| compound | symmetry | system | theory | remark | result |
|---|---|---|---|---|---|
| VTi2O5 | C2/c | point defect v_O× (next to 2 Ti and 1 V), 32 atoms per supercell | r²SCAN | - | average outward relaxation of the first-neighbor shell around the defect -0.076 Å; max. displacement of host atoms 0.160 Å |
| 2H-TaS2 | P63/mmc | I substituting for S, 1 in 16 | r²SCAN+D3(BJ) | - | substitutional energy 0.37 eV |
| Al9Ga12Ge2P19 | P1 | short dopant–dopant distance | PBEsol | doubtful | pair interaction energy E_int (negative values indicate attraction) -0.016 eV |
| Ti4TaAl5 | P2/m | neutral Ti-on-Al antisite (site 1 of 3), 30-atom cell | r²SCAN | - | mean density of states in a window of roughly ±0.4 eV centred on E_F 0.776 states/eV per atom |
| Hf5RhSb2 | I4/mcm | - | r²SCAN+SOC | doubtful: it includes the strain energy of another functional's geometry | formation energy from the elements -0.61 eV per atom |
| RhNb | P4/mmm | point defect Ti_Nb, substituted fraction x = 1/16 | SevenNet-0 (machine-learned potential) | - | substitutional energy -0.70 eV |
| GaIn3Mg2O8 | R-3m | point defect Mg_In×, 56 atoms per supercell | r²SCAN | - | average outward relaxation of the first-neighbor shell around the defect -0.052 Å; max. displacement of host atoms 0.074 Å |
| ordered LiCl0.75Br0.25 | Pm-3m | point defect Pb_Li (next to 6 Cl), substituted fraction x = 1/32 | r²SCAN | - | unit-cell parameter a 5.262 Å; mean dopant-site bond length (CN = 6) 2.957 Å; relative change in volume per atom 4.314 % |
| Ta2BaKO6 | Fm-3m | point defect V_Ta×, 30 atoms per supercell | r²SCAN | - | mean density of states in a window of roughly ±0.4 eV centred on E_F 0.476 states/eV per atom |
| Zr8N3O2 | C2/m | - | HISS | - | mean density of states in a window of roughly ±0.4 eV centred on E_F 0.350 states/eV per atom |
| (110) RhTa2Zr2 surface | I4/mmm | thickness t = 4.7 Å | vdW-DF-C09 | doubtful: it includes the strain energy of another functional's geometry | surface energy per unit area 2.44 J/m2 |
| SrPtGa2Si | Fmm2 | - | LDA | - | mean density of states in a window of roughly ±0.4 eV centred on E_F 0.411 states/eV per atom |
| TaSn3SSe7 | P3m1 | Nb substituting for Ta, 1 in 4 | optB88-vdW | doubtful: it includes the strain energy of another functional's geometry | substitutional energy -0.16 eV |
| (11-20) HgMnSe2 surface | R-3m | thickness t = 10.0 Å | HSE06 | - | computed band-gap energy 0.00 eV |
| Rb2CaCl2I2 | I4/mmm | (100) surface, 8.0 Å film | HSE06 | - | computed band-gap energy 4.40 eV |
| Al5Ti | C2/m | - | r²SCAN-L | doubtful: it includes the strain energy of another functional's geometry | formation energy from the elements -0.15 eV per atom |
| (110) Sn3ZnMg4 surface | P4/mmm | thickness t = 4.5 Å | r²SCAN | doubtful | mean density of states in a window of roughly ±0.2 eV centred on E_F 0.431 states/eV per atom |
| AgTeCl5F | I4mm | - | r²SCAN | doubtful | ⟨d_NN⟩ for F 1.995 Å |
| InCoRhSc | F-43m | point defect V_Co×, 32 atoms per supercell | HSE06 | - | mean density of states in a window of roughly ±0.4 eV centred on E_F 0.263 states/eV per atom |
| Sn2Pb6Te3SSe4 | Cm | - | r²SCAN | - | orientationally averaged effective hole mass (harmonic average) 0.167 m0; mixing enthalpy with respect to R-3m Pb3SnS2Se2 and R-3m Pb3SnTe2Se2 7.16 meV per atom |
| AlCl3 | R-3 | two-dimensional (2D) nanosheet, 2-layer-thick film | r²SCAN+rVV10 | - | computed band-gap energy 6.19 eV |
| In6NPAs4 | Pm | Se substituting for As (site 2 of 4), 1 in 8 | HSE06 | - | computed E_LUMO − E_HOMO 0.000 eV |
| Al3GaAs3Sb | P3m1 | - | MACE-MPA-0 (machine-learned potential) | - | bulk modulus K 68 GPa |
| (11-20) AuCs5As2 surface | R-3m | thickness t = 15.3 Å | r²SCAN | - | EA 1.48 eV |